Within DFT-r2SCAN, Ag$_{2}$MgSiS$_{4}$ [#121] is found to have a shear modulus of 18 GPa and a Young's modulus (Y) of 49 GPa.
Within DFT-r2SCAN, CrTiVTe$_{4}$ [#8] is found to have a volume of 25 Å3/atom.
Within DFT-r2SCAN, Pt2Mo-type MoNi2 [Immm] is found to have a volume of 12 Å3/atom.
NiFeO(PO$_{4}$) [#62] was studied in r²SCAN+U+rVV10, where its calculated E$_{g}$^dir equals 2.50 eV.